Calculated properties

compound; system; theory; remark; shortest distance from the central nickel atom to a ligand carbon atom [Å]; longest Ni(center)–C(ligand) distance [Å]
gaseous NiCp⁻; triplet, anion of: (cyclopentadienyl)nickel; ωB97X-D3(BJ); a ground state's spin is unsure; 2.257; 2.288